a-InGaZnO (In:Ga:Zn = 2:1:1), In atom (neighbours O at 2.07, 2.08, 2.12, 2.21, 2.29 and 2.41 Å; nearest metal In at 3.18 Å), defect-free, melt-quenched sample 5
functional: LAK ΔSCF on r2SCAN geometries
remark: not checked against measurements; a learned potential made the glass
ΔE_B(In 3d) with respect to the pristine-film In average: -0.23 eV

amorphous-phase InGaZnO4, In atom (with a share of the trapped electrons; neighbours O at 2.10, 2.14, 2.17 and 2.38 Å; nearest metal In at 2.80 Å; 2.7 Å from the defect) at interstitial H (charge -1; as a hydroxyl; nearest metals Zn at 2.2 Å, Ga at 2.4 Å, Ga at 2.6 Å, In at 2.7 Å and Ga at 3.1 Å)
functional: LAK ΔSCF on r2SCAN geometries
remark: not checked against measurements; a learned potential made the glass; the structure isn't a minimum in HSE06; metals trap two of the electrons, and in HSE06 such forms are almost never as stable as charge +1; includes a lasting rearrangement of the glass; without the cell's charged background, about 0.2 eV higher per unit of positive charge
ΔE_B(In 3d) with respect to the pristine-film In average: -0.41 eV

a-InGaZnO (In:Ga:Zn = 1:3:2), metal with a share of the trapped electrons at interstitial H (charge -1; with two electrons trapped on metals)
functional: LAK ΔSCF on r2SCAN geometries
remark: not checked against measurements; a learned potential made the glass; without the cell's charged background, about 0.2 eV higher per unit of positive charge; some sites may ionize in a larger cell; some sites include a lasting rearrangement of the glass; most sites are probably less stable than at charge +1
In 3d XPS binding-energy shift from the element's average in the defect-free film (mean over 14 In-occupied sites): -0.52 eV
minimum In 3d core-level binding-energy shift over 14 In sites (relative to the In mean in the defect-free film): -0.87 eV
E_b(In 3d, highest of 14 In sites) − E_b(In 3d, defect-free film mean): -0.21 eV
mean In 3d core-level binding-energy shift over the 5 sites bonded to 3 O (relative to the In mean in the defect-free film): -0.62 eV
mean In 3d core-level binding-energy shift over the 6 sites bonded to 4 O (relative to the In mean in the defect-free film): -0.41 eV

a-InGaZnO (In:Ga:Zn = 3:1:1), In atom (with a share of the trapped electrons; neighbours O at 2.16, 2.19, 2.29 and 2.33 Å; nearest metal In at 2.81 Å; 3.61 Å from the defect) at interstitial H (charge -1; as a hydroxyl; nearest metals In at 2.5 Å, Zn at 2.7 Å, In at 2.7 Å, In at 2.8 Å and In at 3.1 Å)
functional: HSE06 ΔSCF on r2SCAN geometries
remark: not checked against measurements; a learned potential made the glass; it may ionize in a larger cell; metals trap two of the electrons, and in HSE06 such forms are almost never as stable as charge +1; includes a lasting rearrangement of the glass; without the cell's charged background, about 0.2 eV higher per unit of positive charge
ΔE_B(In 3d) with respect to the pristine-film In average: -0.56 eV

a-InGaZnO (In:Ga:Zn = 2:2:1), In atom (with a share of the trapped electrons; neighbours O at 2.18, 2.19, 2.22, 2.23 and 2.37 Å; nearest metal In at 2.79 Å; 2.87 Å from the defect) at interstitial H (charge -1; as a hydroxyl; nearest metals Zn at 2.4 Å, Zn at 2.5 Å, In at 2.8 Å, In at 2.9 Å and In at 2.9 Å)
functional: HSE06 ΔSCF on r2SCAN geometries
remark: not checked against measurements; a learned potential made the glass; metals trap two of the electrons, and in HSE06 such forms are almost never as stable as charge +1; includes a lasting rearrangement of the glass; without the cell's charged background, about 0.2 eV higher per unit of positive charge
ΔE_B(In 3d) with respect to the pristine-film In average: -0.50 eV

bixbyite In2O3, oxygen vacancy, charge +2, atom: In with 5 O at 2.09 to 2.15 Å, 2.4 Å from the defect
functional: HSE06 ΔSCF on r2SCAN geometries
remark: such values missed their lab check, which had only other elements
In 3d binding energy shift with respect to the corresponding site in the pristine bulk: 1.16 eV
In 3d core-level shift with respect to the site-averaged pristine bulk value: 1.12 eV

a-InGaZnO (In:Ga:Zn = 3:1:2), In atom (with a share of the trapped electrons; neighbours O at 2.18, 2.18, 2.25, 2.38 and 2.52 Å; nearest metal Zn at 3.23 Å; 5.09 Å from the defect) at interstitial H (charge -1; as a hydroxyl; nearest metals Ga at 2.5 Å, In at 2.8 Å, Zn at 2.8 Å, Zn at 3.2 Å and Ga at 3.3 Å)
functional: r2SCAN ΔSCF
remark: not checked against measurements; a learned potential made the glass; it may ionize in a larger cell; metals trap two of the electrons, and in HSE06 such forms are almost never as stable as charge +1; without the cell's charged background, about 0.2 eV higher per unit of positive charge
ΔE_B(In 3d) with respect to the pristine-film In average: -0.60 eV

amorphous In-Ga-Zn oxide (In:Ga:Zn = 1:1:2), In atom (with a share of the trapped electrons; neighbours O at 2.08, 2.31, 2.38 and 2.38 Å; nearest metal Zn at 2.53 Å; 2.63 Å from the defect) at an O vacancy (charge 0; the missing O was bonded to 2 In and 2 Zn; nearest metals Zn at 1.7 Å, In at 2.2 Å, In at 2.6 Å, Zn at 3.0 Å and Ga at 3.1 Å)
functional: LAK ΔSCF on r2SCAN geometries
remark: not checked against measurements; a learned potential made the glass
ΔE_B(In 3d) with respect to the pristine-film In average: -0.41 eV